DFT-HSE06 predicts that MgCdZn2O4 (P3m1) has a theoretical E$_{gap}$ of 2.02 eV.
DFT-PBE predicts that GeSi$_2$O$_6$ (C2) (biaxial ε$_∥$ = -0.75%, (100) plane) has a theoretical E$_{gap}$ of 4.43 eV.